Simulation summary

- CuHfTiS4 (Imma): r²SCAN total magnetic moment per atom 0.01 μ_B/atom
- perovskite PuSrO3: r²SCAN total magnetic moment per atom 0.80 μ_B/atom
- NbZrSr2O6 (Fm-3m): r²SCAN total magnetic moment per atom 0.00 μ_B/atom
- Ta2TiZr (F-43m): r²SCAN total magnetic moment per atom 0.35 μ_B/atom
- Cu3Ti2 (Cmcm): r²SCAN total magnetic moment per atom 0.00 μ_B/atom
- WFeCa2O6 (P-1): r²SCAN+U total magnetic moment per atom 0.00 μ_B/atom
- SnFeCdO4 (Imma): r²SCAN+U total magnetic moment per atom 0.00 μ_B/atom
- Mn8Sr16O29 (P1): r²SCAN+U total magnetic moment per atom 0.00 μ_B/atom
- MnSr6N5 (P63/mcm): r²SCAN total magnetic moment per atom 0.00 μ_B/atom
- OsHgSr2O6 (R3): r²SCAN total magnetic moment per atom 0.00 μ_B/atom
- Pd4Ni3Fe2 (C2/m): r²SCAN total magnetic moment per atom 1.10 μ_B/atom
- GdFrTe2 (R-3m): r²SCAN+rVV10 total magnetic moment per atom 0.00 μ_B/atom
- Fe6Al2B (Fm-3m): r²SCAN total magnetic moment per atom 1.60 μ_B/atom
- Mn2FeSnN (P4/mmm): r²SCAN total magnetic moment per atom 0.53 μ_B/atom
- AlCr2Ti2C3 (P63/mmc): r²SCAN total magnetic moment per atom 0.00 μ_B/atom
- MnAsS (Pmn21): r²SCAN total magnetic moment per atom 0.00 μ_B/atom
- Pt2NiCo (P4/mmm): r²SCAN total magnetic moment per atom 0.93 μ_B/atom
- Cr3MoV6 (P21/m): r²SCAN total magnetic moment per atom 0.00 μ_B/atom
- hodgkinsonite (Zn2MnSiO6H2): r²SCAN+U total magnetic moment per atom 0.00 μ_B/atom
- MoHg3Se2F6 (P-1): r²SCAN+U total magnetic moment per atom 0.17 μ_B/atom
- VP2O7 (P21/c): r²SCAN+U total magnetic moment per atom 0.10 μ_B/atom
- Y2CeS3 (Immm): r²SCAN total magnetic moment per atom 0.00 μ_B/atom
- Fe8WZr3 (R3m): r²SCAN total magnetic moment per atom 1.38 μ_B/atom
- RhNi2S4 (Imma): r²SCAN total magnetic moment per atom 0.04 μ_B/atom